Calculations on an Ag_Pd center in Pd-Ni-Ga compound PdNiGa (#129) (sublattice concentration 1/8) with PET-OMat-S (machine-learned potential) yield a substitution energy E_sub of 0.80 eV.